When a Ga atom (bonded to 4 O at 1.80 to 1.87 Å) in amorphous InGaZnO4 cooled from the melt at 3 K/ps (defect-free quenched configuration #5) is calculated with r²SCAN with semicore states (remark: such values missed their lab check; a learned potential made the glass), the ⁷¹Ga quadrupole coupling constant (C_Q) is 18.4 MHz.

When a Ga atom (neighbours O at 1.80, 1.93, 2.11 and 2.23 Å; H at 1.56 Å; nearest metal Ga at 2.89 Å; 1.56 Å from the defect) at interstitial H (charge -1; as H on metal; nearest metals Ga at 1.6 Å, Ga at 2.0 Å, Ga at 2.4 Å, In at 3.1 Å and Ga at 3.2 Å) in amorphous ternary oxide containing indium and gallium in a mole ratio of 1 to 5 is calculated with r²SCAN (remark: such values missed their lab check; a learned potential made the glass; usually not the lowest form at this charge), the ⁷¹Ga quadrupole coupling constant (C_Q) is -34.0 MHz and the EFG asymmetry parameter η is 0.86.